crystal	space group	system	theory	result
AlGeSiO6	No. 3	biaxially strained by -1.6% in the (001) plane	DFT-LDA	density of states within about 0.2 eV of the Fermi energy 0.771 states/eV per atom; strain energy 2.607 meV/atom; avg. in-plane stress (+ = tension) -1.545 GPa
NbC	F-43m	-0.75% uniaxial strain along [111]	GGA-PBE	density of states within about 0.2 eV of the Fermi energy 0.496 states/eV per atom; avg. Fermi velocity vF 5.352 10⁵ m/s; strain energy 0.552 meV/atom; tension-positive uniaxial stress -1.476 GPa
Ge2Ga2Te5	No. 164	-	LAK	density of states within about 0.2 eV of the Fermi energy 0.345 states/eV per atom
Nb2Cu3Ag	No. 166	-	DFT-LDA	density of states within about 0.2 eV of the Fermi energy 1.663 states/eV per atom